oxygen vacancy in 1:1:4 amorphous In-Ga-Zn oxide (In:Ga:Zn cation ratio), 156-atom model no. 4 by HISS + transition-state theory with r2SCAN prefactors (remark: a learned potential made the glass; not checked against measurements; corrected for the glass's own relaxation) => activation energy of the defect's diffusivity (charge +2, 100 to 400 °C) 1.52 eV, log10 of the diffusivity's Arrhenius prefactor in cm²/s (charge +2, 100 to 400 °C) -1.2
hydrogen interstitial (H_i) in a-In-Sn-Zn-O with In:Sn:Zn = 1:1:1, 150-atom model no. 4 by HSE06 + transition-state theory with r2SCAN prefactors (remark: a learned potential made the glass; the activation energy is too high, to judge by measurements on In-Ga-Zn oxides) => activation energy of the defect's diffusivity (charge +1, 100 to 400 °C) 1.32 eV, log10 of the diffusivity's Arrhenius prefactor in cm²/s (charge +1, 100 to 400 °C) -1.1